With r2SCAN, we obtain for ScTi₄Al₈ (space group No. 12) a total magnetic moment per atom of 0.0 Bohr magnetons per atom.
Calculations on Cs₂BaF₄ (space group No. 55) with HSE06 yield a total magnetic moment per atom of 0.0 Bohr magnetons per atom.